tetragonal ZrO₂:Sn (P42/nmc, Sn at 6.25% of cations) (clamped to the polar phase's (001) plane at 0% biaxial strain, in its own lowest orientation, one quasi-random Zr30Sn2O64 cell) was studied in HSE06 on r2SCAN+rVV10 geometries (remark: not checked against measurements), where its calculated electronic band gap (counting any defect levels) equals 5.7 eV.
Within rev-vdW-DF2, an ordered monolayer of the thiol C6H6S (R-SH → RS* + ½ H2, R = phenyl) on bare Ir(111) surface (3.93 molecules per nm², 2 per cell) (remark: this kind of calculation missed its lab check) is found to have a molecular layer thickness, taken as the vertical distance from the uncoated surface's top atom to the layer's top atom, H not counted of 5.3 Å.
Within r2SCAN+rVV10, a surface W atom (bonded to 10 W, and to F of the adsorbate; level with the adsorbate-free surface's top heavy atom; one of 8 alike) beside the adsorbed product of the step WF4* → WF3* + F* (earlier: WF6 dissociates at its bond to F, then the fragment gives F to the face) on clean W(110) surface (coverage 0.88 per nm²) (remark: the product may have lower forms) is found to have a shortest W–W bond length of 2.66 Å, a largest bond length d(W–W) of 3.26 Å and a W–F bond length to the adsorbate of 2.11 Å.
Within DD-r2SCAN, a pair made of substitutional Li on the Zn site and F at an interstitial site (Li_{Zn}–Fᵢ) in Ga1 In1 O4 Zn1 in P2/m, monoclinic (with its cations ordered, net spin 3 μB at charge +1 and 2 μB at charge 0, in a metastable form at charge 0) (remark: the same atoms are lower as another defect; such values missed their lab check) is found to have an effective mode energy in charge state +1, one-dimensional +1/0 configuration coordinate of 24 meV, a Franck–Condon relaxation energy in charge state 0 after a vertical transition from charge state +1 of 1.49 eV, a HR factor, q = 0, starting at the q = +1 geometry of 44, an effective mode energy in charge state 0, one-dimensional +1/0 configuration coordinate of 31 meV and a PL FWHM (0 K, electron capture, initial charge +1) of 0.53 eV.
Within hybrid DFT (HSE06), a pair made of substitutional Ti on the Hf site and a vacancy on the O sublattice (Ti_{Hf}–V_{O}) in m-HfO₂ (on the O site with 3 Hf neighbours at a mean 2.08 Å, net spin 2 μB at charge 0 and 1 μB at charge -1, in a metastable form at charge -1) (remark: the host also self-traps holes; such values missed their lab check) is found to have a spectral width of the emission at T = 0 K (h⁺ capture, initial q = -1) of 0.49 eV.
a single Ni atom adsorbed at the B step edge (triangular microfacet) of Ru(0001) was studied in transition-state theory on PBEsol (remark: the same calculation in r2SCAN+rVV10 missed its lab check on barriers), where its step-down hop rate per path at 25 °C equals 620 s⁻¹, its step-down hop rate per path at 100 °C equals 51000 s⁻¹, its step-down hop rate per path at 250 °C equals 7.9e+06 s⁻¹ and its step-down hop rate per path at 400 °C equals 1.3e+08 s⁻¹.
Within PBE0-D3(BJ)/SMD//B3LYP-D4 with no outer waters, the aqueous conversion of [Sn(C6H4O7)(H2O)]²⁻ (distorted seesaw, singlet, ligand bound by 1 alcohol O and 2 carboxyl O) to [Sn(C6H4O7)(H2O)]²⁻ (trigonal pyramidal, singlet, ligand bound by 1 alcohol O and 1 carboxyl O) (ligand, in any protonation state: citrate) (remark: not checked against measurements) is found to have a ΔG°(25 °C) of 28.3 kJ mol⁻¹.
MoO2(acac)2 adsorbed on Mo(110) precovered with 14.3 Zn per nm² (1.75 nm² cell, acac: acetylacetonate) was studied in rev-vdW-DF2, where its shortest adsorbate-to-substrate O–Zn bond distance equals 2.02 Å, its longest carbon-carbon bond length in the adsorbate equals 1.50 Å, its maximum Mo-O bond length within the adsorbate equals 2.13 Å and its maximum C-O bond length within the adsorbate equals 1.30 Å.
Substitutional Zn on the Pb site (Zn_{Pb}) in O3 Pb1 Zr1 in Pbam, orthorhombic (on the 4g site with 4 O neighbours at a mean 2.50 Å) was studied in hybrid DFT (HSE06) (remark: the host's gap is unsure), where its E(2+/0) - E_VBM equals 0.43 eV, its E_CBM - E(2+/0) equals 3.50 eV, its E(0/2−) - E_VBM equals 3.20 eV and its E_CBM - E(0/2−) equals 0.72 eV.
Within HSE06+D3(BJ)//r2SCAN+rVV10, a single Co adatom supported on a MoSe₂ monolayer sheet (remark: the same calculation in r2SCAN+rVV10 missed its lab check on metal adatoms) is found to have an atomic adsorption energy with respect to the isolated atom (negative means binding) of -1.209 eV.
(CH₃)₃CNH₂(a) → CH₃C(CH₂)(CH₃)NH₂(a) + H(a) on the Rh(111) surface with a preadsorbed fluorine density of 9.9 atoms/nm² (1.01 nm² cell) was studied in rev-vdW-DF2 (remark: this method missed its lab check on clean surfaces' barriers; any barrier to entering the layer is left out), where its transition-state energy referenced to the vapor-phase reactant equals -1.81 eV.
Within hybrid DFT (HSE06), Na on Nb's site in B-Nb2O5 in C2/c (remark: this charge state isn't settled) is found to have a nearest-neighbour distance d_NN of Na (neighbour: O), charge -1 of 2.14 Å, a Δr(Na) from the lattice site, q = -1 of 0.34 Å, a nearest-neighbour distance d_NN of Na (neighbour: O), charge -4 of 2.14 Å and a Δr(Na) from the lattice site, q = -4 of 0.11 Å.
The reaction H* + H* → H2(g) (recombinative desorption) at two neighbouring top atoms (Al-H and Al-H) on H-covered AlN(0001) (H on three top atoms in four, 1.00 nm² cell) was studied in HSE06-D3(BJ)//r2SCAN+rVV10 (remark: not checked against measurements), where its reaction energy ΔE with the products at infinite separation equals 2.83 eV, its ΔE_r to the adsorbed state, before desorption equals 2.36 eV and its energy of desorption of the volatile reaction product equals 0.46 eV.
the aqueous cleavage of the Si-N bond of SiF3-NHSiF3 (a cluster model of silicon nitride) by HF2⁻ (3 further explicit waters, etchant at 1 mol/L, associative path) was studied in ωB97M-V/SMD//B3LYP-D4 (remark: this method missed its lab check; a structure keeps a stray imaginary mode), where its E_rel of intermediate 4 (adduct, electronic energy, zero at isolated reactants) equals -119.1 kJ mol⁻¹.
Si-P bond hydrolysis of Si(OH)₃-PH₂ (cluster model of P-doped silicon) in water (3 further explicit waters, in pure water, associative path) was studied in DLPNO-CCSD(T)/CBS//B3LYP-D4 plus ωB97M-V/SMD solvation (remark: this method missed its lab check), where its Gibbs free energy of activation ΔG‡ at 25 °C for the greatest climb from the reactants or any previously reached minimum equals 94.9 kJ mol⁻¹ and its log10(k_Eyring/s⁻¹) per bond at 25 °C in pure water equals -3.8.
A pair made of substitutional Mg on the Al site and H at an interstitial site (Mg_{Al}–Hᵢ) in alpha-Al₂O₃ in R-3c, rhombohedral (net spin 0 μB at charge 0 and 1 μB at charge -1, in a metastable form at charge 0) was studied in hybrid DFT (HSE06) (remark: one charge is never the lowest (negative U)), where its mass-weighted displacement ΔQ between charge states 0 and -1 equals 2.23 amu^½ Å and its largest single-atom relaxation between charge states 0 and -1 equals 1.03 Å.
The reaction Ge-Se + HCl → Ge-Cl + H-Se of one molecule with one Ge-Se bond in GeSe glass (at one 2.4 Å bond picked as typical, with the attacked Ge bonded to 4 Se, and the leaving Se to 2 Ge at an angle of 98° to the bond) was studied in r2SCAN+rVV10 (remark: a learned potential made the glass), where its ZPE(pre-reaction complex) − ZPE(free molecule) − ZPE(empty glass) equals 0.04 eV and its change in zero-point energy on reaction (from the free molecule and the empty glass) equals 0.05 eV.
An O atom (bonded to 2 In and 1 Zn; 3.81 Å from the defect) at interstitial H (charge -1; as a hydroxyl; nearest metals Zn at 2.3 Å, Zn at 2.4 Å, Zn at 2.4 Å, In at 2.7 Å and Zn at 2.8 Å) in amorphous InZnO_x (In/Zn = 1/3) was studied in DFT (r2SCAN) (remark: not checked against measurements; a learned potential made the glass; it may ionize in a larger cell; metals trap two of the electrons, and in HSE06 such forms are almost never as stable as charge +1; includes a lasting rearrangement of the glass; without the cell's charged background, about 0.2 eV higher per unit of positive charge; with the core hole its sign may differ), where its initial-state O 1s core-level shift (CLS) from the mean O binding energy in the defect-free film equals -0.01 eV and its defect-induced initial-state shift in the O 1s binding energy of the same atom equals -0.04 eV.
The reaction S-S + H2O → S-OH + H-S of one molecule with one S-S bond in GeS₂ glass (at one 2.05 Å bond picked as typical, with the attacked S bonded to 1 S and 1 Ge, and the leaving S to 1 S and 1 Ge at an angle of 101° to the bond) was studied in PBE0-D3(BJ) on r2SCAN+rVV10 geometries (remark: the same calculation in r2SCAN+rVV10 missed its lab check on reaction energies; a learned potential made the glass), where its reaction energy relative to the gas-phase molecule and the pristine glass (negative = exothermic) equals 0.77 eV.
ZrF₄* + AlH₂* → AlH₂F* + ZrF₃* over Al-terminated ZrAl₃(110) in the D0_23 structure was studied in rev-vdW-DF2 (remark: this method puts whole depositions too far uphill), where its reaction energy E_rxn, non-interacting separate adsorbates equals 0.49 eV.
A pair made of substitutional Al on the Si site and O at an interstitial site (Al_{Si}–Oᵢ) in 4H-SiC (4H polytype, charge +1, Cs symmetry, local vibrational mode: the 2nd highest of 4, mostly of atoms other than the defect's O and Al) was studied in DFT (r2SCAN) (remark: may lie within the host's longitudinal optical band), where its fractional contribution to the mode kinetic energy from a C neighbour 1.33 Å away from the O of the defect equals 0.69, its mode kinetic energy fraction on the larger contributor of 2 nearby Si atoms equals 0.10 and its fraction of the mode's kinetic energy on a nearby Si atom (smaller contribution of 2 such atoms) equals 0.10.
The reaction O-SiMe(NMe2)2* + H2O → O-SiMe(NMe2)(OH)* + HNMe2 (co-reactant's ligand exchange; following O-H* + SiMe(NMe2)3 → O-SiMe(NMe2)2* + HNMe2; the grafted Si is bonded to one O of the surface) on SiO₂(101) (α-cristobalite, 4.9 single silanols/nm²) (1.63 nm² cell) was studied in r2SCAN+rVV10 (remark: this method missed its lab check on barriers; a higher saddle may lie on the way), where its barrier height ΔE‡ referenced to the adsorbed reactant state equals 0.85 eV, its ΔE‡ relative to separated reactants equals 0.08 eV and its barrier for the reverse step from an intermediate equals 0.08 eV.
A pair made of substitutional Sr on the Hf site and substitutional W on the Hf site (Sr_{Hf}–W_{Hf}) in ordered Hf₀.₅Zr₀.₅O₂ in Pc, monoclinic (polar orthorhombic phase, Hf and Zr in alternate (001) planes, charge -2, spin 1, about C1 symmetry, nucleus: Hf with 7 O at 2.04 to 2.24 Å, 3.47 Å from the atom with the most spin) was studied in r2SCAN on HSE06 geometries, where its Voronoi atomic spin population ρ equals 0.005 electrons.
Within PBEsol + non-self-consistent spin-orbit coupling on rescaled r2SCAN geometries, a freestanding (112) thin film (t = 1.09 nm) of Nb1 P1 in I4₁md, tetragonal (10 atomic layers, unlike faces with the top one Nb-terminated, with 3.4 N atoms/nm² adsorbed in an ordered layer on the top face) (remark: functionals differ widely on its moments) is found to have a Fermi-level DOS normalized per conductor atom of 0.407 states/(eV atom).
Within PBEsol (partly with r2SCAN force constants) + T-matrix, substitutional Nb on the Ga site (Nb_{Ga}) in wurtzite GaN in P6₃mc, hexagonal (charge +2) (remark: not checked against measurements; the defect's scattering is probably a little low; a charged defect's resonance can depend on the cell's size; from a small supercell, whose images affect the defect strongly) is found to have a minimum resonant phonon-scattering frequency, sharp or broad, from the phase shifts δ(ω) of 7.7 THz.
(001)-oriented polar orthorhombic Hf₀.₅Zr₀.₅O₂ (space group Pca2_1) between short-circuited oxygen-terminated IrO₂(100) electrodes (8 cation planes thick, ordered alloy, rutile IrO2 strained to fit the film, abrupt single-domain model, polarization counted from cubic fluorite, with 1 O added for each outermost cation at its top interface, polarized away from the top interface) was studied in PBEsol on r2SCAN+rVV10 geometries (remark: not checked against measurements; the film became distorted at an interface; the reference film became distorted at an interface), where its Δ(E_CBM − E_F) at the top interface relative to the stoichiometric termination equals 0.25 eV.
an intermediate of the gas-phase ligand exchange MnCp2 + AlH3 → MnHCp + AlH2Cp (sextet, with both the old and the new bonds) was studied in r2SCAN-D4//ωB97X-D3(BJ) (remark: not checked against measurements; a ground state's spin is unsure), where its 298 K enthalpy referenced to the isolated reactants equals -109.1 kJ mol⁻¹.
The etch step (*Ge)GeHF2 + HCl(g) → *GeH + GeHClF2(g) (HCl breaking the last Ge-Ge back bond) on H-covered Ge(111) with one adatom bound to each topmost Ge (1.25 nm² cell) was studied in transition-state theory on r2SCAN+rVV10 (remark: this method missed its lab check on barriers), where its log10(r/s⁻¹) for barrier crossing per vacant site from the gas at 1 Torr and 25 °C equals -17.7, its log10(r/s⁻¹) for barrier crossing per vacant site from the gas at 1 Torr and 250 °C equals -8.8, its log10(r/s⁻¹) for barrier crossing per vacant site from the gas at 1 Torr and 600 °C equals -3.9, its decadic logarithm of the barrier-crossing rate constant in s⁻¹ from the adsorbed state at 25 °C equals -12.6, its decadic logarithm of the barrier-crossing rate constant in s⁻¹ from the adsorbed state at 250 °C equals -2.0 and its decadic logarithm of the barrier-crossing rate constant in s⁻¹ from the adsorbed state at 600 °C equals 3.6.
The etch step (*N)2Si(OH)2 + H2O(g) → (*N)Si(OH)3 + *NH (H2O breaking the Si-N back bond; once the site has reacted with 1 H2O) on β-Si3N4(10-10) with 4.5 NH2 and 4.5 NH per nm² (1.32 nm² cell) was studied in r2SCAN+rVV10 (remark: this method missed its lab check on barriers; a lower path may exist), where its ΔE‡ relative to the adsorbed reactants equals 2.30 eV, its E(TS) − E(separated reactants) equals 1.64 eV and its reverse barrier height equals 1.92 eV.
Within r2SCAN+rVV10, a threefold-coordinated As with a dangling bond (bonded to three Ga) near the HfO₂/GaAs(110) interface (1.2 Å into the GaAs from interface 2, the lower (110) face of GaAs against HfO2, total charge 0, reaction: As• + H2O → As-OH + H) (remark: one path at one site in one model; the released atom ends up bonded, not free; an end point may not be fully relaxed; more than one step, with one saddle converged; not checked against measurements) is found to have a TS energy referenced to the separated reactants, neutral dangling bond and gas-phase H₂O of 1.11 eV.
Within DFT (r2SCAN), an O atom (bonded to 1 In and 2 Ga; 2.90 Å from the defect) at an O vacancy (charge +2; the missing O was bonded to 1 In and 2 Ga; nearest metals Ga at 2.1 Å, In at 2.1 Å, Ga at 2.6 Å, Ga at 3.0 Å and In at 3.5 Å) in In-Ga-Zn oxide (amorphous, 1:4:1 metal atomic ratio) (remark: such values missed their lab check; a learned potential made the glass) is found to have a C_Q (e²qQ/h) of ¹⁷O of 5.31 MHz and an EFG tensor asymmetry of 0.35.
Within r2SCAN on HSE06 geometries, Tc on Ge's site in rutile GeO2 in P42/mnm (charge -1, spin 1, about D2h symmetry) is found to have a total spin-up minus spin-down population of the Ge atoms of 0.01 electrons, a total spin-up minus spin-down population of the O atoms of 0.39 electrons and a total spin-up minus spin-down population of the Tc atoms of 1.60 electrons.